DFT results

Task: estimate the r²SCAN result for Zr8Ga3Co (space group P422).
Answer: bulk modulus 114 GPa

Q: What does r²SCAN give for Li<sub>4</sub>Ba<sub>2</sub>SrCaBi<sub>4</sub> (space group C2/m, no. 12)?
A: The bulk modulus is 31 GPa.

Q: What does MACE-MPA-0 (machine-learned potential) give for FeCo3Ga2 (space group P-3m1)?
A: The bulk modulus is 195 GPa.

Task: estimate the EAM (force field) result for Ni<sub>3</sub>PtPd<sub>3</sub>Al (space group C2/c, no. 15).
Answer: bulk modulus 160 GPa

Task: estimate the EAM (force field) result for Ta<sub>7</sub>Ag (space group Im-3m, no. 229).
Answer: bulk modulus 168 GPa

Q: What does MEAM (force field) give for CrFe<sub>5</sub>Ni<sub>6</sub> (space group C2/m, no. 12)?
A: The bulk modulus is 182 GPa.

Q: What does EAM (force field) give for Zr<sub>8</sub>Cu<sub>2</sub>FeNi (space group P422, no. 89)?
A: The bulk modulus is 120 GPa.

Q: What does SevenNet-0 (machine-learned potential) give for InGa<sub>2</sub>AlO<sub>6</sub> (space group C2/c, no. 15)?
A: The bulk modulus is 156 GPa.

Task: estimate the PET-MAD-S 1.6 (machine-learned potential) result for Ir3Rh5Sn4 (space group Pm).
Answer: bulk modulus 187 GPa

Q: What does PET-OMAD-S (machine-learned potential) give for Sn<sub>6</sub>Te<sub>4</sub>Se (space group C2, no. 5)?
A: The bulk modulus is 35 GPa.

Task: estimate the r²SCAN result for ScFe<sub>4</sub>Ga<sub>4</sub>Al<sub>4</sub> (space group I4/mmm, no. 139) (remark: doubtful).
Answer: bulk modulus 106 GPa

Q: What does PBEsol give for Mg<sub>4</sub>Ga<sub>2</sub>N (space group I4<sub>1</sub>/amd, no. 141)?
A: The bulk modulus is 70 GPa.

Q: What does rVV10 give for Al<sub>3</sub>GaS<sub>4</sub>I<sub>4</sub> (space group Cm, no. 8)?
A: The bulk modulus is 21 GPa.

Q: What does MACE-MPA-0+D3(BJ) (machine-learned potential) give for Ca2BiPO6 (space group Cmc21)?
A: The bulk modulus is 74 GPa.

Q: What does MACE-MPA-0 (machine-learned potential) give for Nb5Mn (space group P4/mmm)?
A: The bulk modulus is 181 GPa.

Q: What does MACE-MPA-0+D3(BJ) (machine-learned potential) give for Ba<sub>3</sub>Sc<sub>4</sub>O<sub>9</sub> (space group R-3m, no. 166)?
A: The bulk modulus is 126 GPa.